Within PET-MAD-S 1.6 (machine-learned potential), the (11-20) CsClF6 surface [R-3m] (11.4 Å film) is found to have a surface energy σ of 0.13 J/m2.
the (101) Rh2CuAl3 surface [P4/mmm] (11.2 Å film) was studied in PET-OMat-S (machine-learned potential), where its surface energy σ equals 1.98 J/m2.
the (11-20) BaPdCuSi surface [R3m] (4.2 Å film) was studied in PET-OMat-S (machine-learned potential), where its surface energy σ equals 0.73 J/m2.
The (010) surface of HoH2O2Cl [P21/m] (5.4 Å film) was studied in SevenNet-l3i5 (machine-learned potential), where its surface energy σ equals 0.48 J/m2.